PET-OMAD-S (machine-learned potential) run on Tl [P63/mmc], +1% biaxial strain in the (0001) plane, other dimensions held finished: strain energy = 1.285 meV atom⁻¹, average of the two in-plane principal stresses (tension taken as positive) = 0.701 GPa
AM05 run on BaB6 (barium hexaboride) [No. 221], +3% equibiaxial strain in (111), other strain components zero finished: strain energy = 20.91 meV atom⁻¹, average of the two in-plane principal stresses (tension taken as positive) = 9.692 GPa
rigid-ion Morse (force field) run on Sn2GeSiO8 [Cmm2], -4.5% uniaxial strain along [001], other dimensions held finished: strain energy = 37.78 meV atom⁻¹, uniaxial stress (+ tensile, − compressive) = -27.27 GPa
DFT-PBEsol run on anatase-type ZrO2 [I41/amd], -2.25% uniaxial strain along [001], other dimensions held finished: strain energy = 5.439 meV atom⁻¹, uniaxial stress (+ tensile, − compressive) = -5.063 GPa
PET-OMat-S (machine-learned potential) run on HgGaSSe, ultrathin sheet, both in-plane lattice constants changed by +2% finished: strain energy = 4.597 meV atom⁻¹, mean normal membrane stress (tension positive) = 1.222 N/m
MACE-MPA-0 (machine-learned potential) run on SiSn [No. 156], (11-20)-plane biaxial strain: +2% finished: strain energy = 6.131 meV atom⁻¹, average of the two in-plane principal stresses (tension taken as positive) = 1.774 GPa
PET-OMAD-S (machine-learned potential) run on rock-salt TiN [Fm-3m], +2% biaxial strain in the (110) plane finished: strain energy = 12.30 meV atom⁻¹, average of the two in-plane principal stresses (tension taken as positive) = 10.18 GPa
DFT-PBEsol run on Sc2InN3 [P-3m1], -1% uniaxial strain along [0001] finished: strain energy = 1.263 meV atom⁻¹, uniaxial stress (+ tensile, − compressive) = -3.439 GPa
GFN1-xTB (tight binding) run on ZrPtS4, ultrathin sheet, uniaxial ΔL/L0 = +2% along the in-plane direction orthogonal to a shortest lattice vector finished: strain energy = 1.582 meV atom⁻¹, uniaxial stress as force per unit width (positive for tension) = 0.705 N/m
PET-OMAD-S (machine-learned potential) run on Na2In2GeS6 [No. 9], ε = +2.25% along [100], all other strain components zero finished: strain energy = 1.445 meV atom⁻¹, uniaxial stress (+ tensile, − compressive) = 0.824 GPa
DFT-PBEsol run on Rb2AgInCl6 double perovskite, (001)-plane biaxial strain: -1.5% finished: strain energy = 2.644 meV atom⁻¹, average of the two in-plane principal stresses (tension taken as positive) = -1.002 GPa
DFT-PBEsol run on Ga3AlSb2As2 [No. 25], (100)-plane biaxial strain: +2% finished: strain energy = 7.392 meV atom⁻¹, average of the two in-plane principal stresses (tension taken as positive) = 2.262 GPa
DFT-PBE run on CdZn2O3 [Cmc21], +2% biaxial strain in the (001) plane, other dimensions held (remark: doubtful) finished: strain energy = 8.025 meV atom⁻¹
PBE+D3(BJ) run on WMo3S6Se2 [Pmm2], +1.2% shear strain between [100] and [001] finished: strain energy = 0.698 meV atom⁻¹, shearing stress (τ) = 1.035 GPa
DFT-PBEsol run on TaP (tantalum phosphide) [No. 109], -2.4% [100] uniaxial strain finished: strain energy = 7.815 meV atom⁻¹, uniaxial stress (+ tensile, − compressive) = -6.785 GPa
PET-OMat-S (machine-learned potential) run on PtNiGeSi [No. 6], (100)-plane biaxial strain: +3% finished: strain energy = 11.84 meV atom⁻¹, average of the two in-plane principal stresses (tension taken as positive) = 4.186 GPa
SevenNet-0+D3(BJ) (machine-learned potential) run on BC2N [No. 25], (100)-plane biaxial strain: -0.75% finished: strain energy = 1.786 meV atom⁻¹, average of the two in-plane principal stresses (tension taken as positive) = -6.599 GPa
GFN1-xTB (tight binding) run on ZrTi3O8 [No. 115], +1.5% [110] uniaxial strain finished: strain energy = 1.106 meV atom⁻¹, uniaxial stress (+ tensile, − compressive) = 2.144 GPa
SevenNet-0 (machine-learned potential) run on Ba2ZrTiO6 [No. 123], (001)-plane biaxial strain: +1% finished: strain energy = 2.696 meV atom⁻¹, average of the two in-plane principal stresses (tension taken as positive) = 2.982 GPa
PBE+D3(BJ) run on CdTeMoO6 [No. 113], (001)-plane biaxial strain: -1.2% finished: strain energy = 2.515 meV atom⁻¹, average of the two in-plane principal stresses (tension taken as positive) = -2.156 GPa
DFT-PBE run on Al4SbAs3 [No. 215], (001)-plane biaxial strain: -0.75% finished: strain energy = 0.909 meV atom⁻¹, average of the two in-plane principal stresses (tension taken as positive) = -0.752 GPa
DFT-PBEsol run on Mo2ReS3Se3, ultrathin sheet, both in-plane lattice constants changed by -1.5% finished: strain energy = 2.748 meV atom⁻¹, mean normal membrane stress (tension positive) = -0.686 N/m
DFT-PBE run on TlSe-type indium monotelluride, ε = -2.25% along [110], all other strain components zero finished: strain energy = 2.396 meV atom⁻¹, uniaxial stress (+ tensile, − compressive) = -0.842 GPa
DFT-r2SCAN run on PbSi5N8 [No. 166], (0001)-plane biaxial strain: +3% finished: strain energy = 32.74 meV atom⁻¹, average of the two in-plane principal stresses (tension taken as positive) = 17.64 GPa